r2SCAN+rVV10 run on NH₂- and NH-covered beta-phase Si₃N₄(0001) (6.0 and 6.0 per nm², respectively), Si atom (in ClHSi; bonded to H and Cl, and to N of the surface) of the adsorbed product of the step N-SiH2Cl* + H → N-SiHCl* + H2 (earlier: SiH2Cl2 binds at N-H and loses Cl as HCl), adsorbed at an areal density of 0.67/nm² (remark: the product may have lower forms) finished: d_Si-H = 1.49 Å, d_Si-Cl = 2.09 Å, Si–N(surf) bond length = 1.69 Å, vertical offset Δz from the highest non-H atom of the pre-adsorption surface = 1.6 Å
r2SCAN+rVV10 run on clean Si(100)-p(2×2) surface with asymmetric dimers, surface Si atom (bonded to H and 3 Si; 0.3 Å below the adsorbate-free surface's top heavy atom) beside reacted EtSH (split into C2H5S (on Si) and H (on Si)), adsorbed at an areal density of 0.85/nm² (remark: other products may be lower) finished: d_Si-H = 1.49 Å, shortest Si-Si bond distance = 2.36 Å, longest Si–Si bond = 2.41 Å
r2SCAN+rVV10 run on Si0.5Ge0.5(100)-(2×1), with one H on each dimer atom, surface Si atom (bonded to H, Si and Ge, and to O of the adsorbate; level with the adsorbate-free surface's top heavy atom) beside reacted SOCl2 (split into ClOS (on Si) and Cl (on Ge)), coverage 0.82 per nm² (remark: one random arrangement of the alloy; other products may be lower) finished: d_Si-H = 1.49 Å, internuclear distance of the silicon-silicon bond = 2.34 Å, d_Si-Ge = 2.39 Å, bond length between surface Si and adsorbate O = 1.68 Å
r2SCAN+rVV10 run on α-cristobalite SiO₂(101) with 4.9 Q³ silanols/nm², Si atom (in C4H15HfN2O3Si; bonded to H, O and 2 N) of the adsorbed product of the step Hf-O-H* + SiH(NMe2)3 → Hf-O-SiH(NMe2)2* + HNMe2 (earlier: HfCl4 binds at O-H and loses Cl as HCl, then H2O replaces the grafted group's Cl with OH, releasing HCl (three times)), adsorbed at an areal density of 0.61/nm² (remark: the product may have lower forms) finished: d_Si-H = 1.48 Å, d_Si-O = 1.62 Å, shortest Si–N bond = 1.69 Å, longest Si–N bond length = 1.80 Å, vertical offset Δz from the highest non-H atom of the pre-adsorption surface = 2.8 Å